First-principles data

## protonolysis reaction TiF4(g) + CH3SH(g) → Ti(CH3S)F3(g) + HF(g)
ωB97X-D3(BJ) results
newly formed Ti–S bond distance in product 1: 2.23 angstrom
BO_Mayer(Ti–S) of the new bond in product 1: 1.21
Hirshfeld charge of Ti in the first product: 0.66 e
H-F distance (new bond, second product): 0.93 angstrom
Mayer bond index for the H-F bond formed in the second product: 0.97